Q: What does HSE06 give for substitutional N at the O site in low-density amorphous InGaZnO4 (ρ = 4.75 g/cm³) (O site originally coordinated by Ga (1.83 Å) and two In (2.10 and 2.21 Å)) (remark: a learned potential made the glass; not checked against measurements, and a related check on crystals missed; one site in one model)?
A: The reaction energy of filling the O vacancy (negative if favourable) (from ½N2, charge 0 when empty and -1 when filled, Fermi level at the conduction band minimum) is 0.95 eV and the reaction energy of filling the O vacancy (negative if favourable) (from ½N2, charge +2 when empty and -1 when filled, Fermi level at the conduction band minimum) is -0.60 eV.